When Sr adatom on free-standing 1L 1H-WS2 with a V_W + 3V_S defect complex of adjacent sites, cut from the upper face (adsorption from the upper side, relaxed) is calculated with r2SCAN+rVV10, the Bader partial charge of strontium is 1.55 e, the m_Hirshfeld(Sr) is 0.00 Bohr magnetons, the spin moment of the whole cell (N↑ − N↓) is 0.0 Bohr magnetons, the minimum Sr–S distance is 3.04 Å and the minimum Sr–W distance is 3.28 Å.
When an interstitial Sr in porous organosilicate glass (SiCOH) (methyl:Si ratio 2:3) (in the +2 charge state, mean over the most stable site of each cell) is calculated with r2SCAN (remark: the glass is a bond-switching model), the Bader partial charge of strontium is 1.70 e and the spin moment of the whole cell (N↑ − N↓) is 0.0 Bohr magnetons.
When an Sr atom inserted into amorphous AlN (in the 0 charge state, mean over the most stable site of each cell) is calculated with r2SCAN (remark: a learned potential made the glass), the Bader partial charge of strontium is 1.46 e and the spin moment of the whole cell (N↑ − N↓) is 0.0 Bohr magnetons.